Computed values

Compound  Symmetry  Functional  Directionally averaged hole effective mass (harmonic mean) [m_0]  Mixing energy relative to Na2Cd3S4 and Na2Cd3Se4 in the P-43m structure [meV/atom]
orthorhombic Na2Cd3Se2S2  No. 35  GGA-PBEsol  0.360  0.095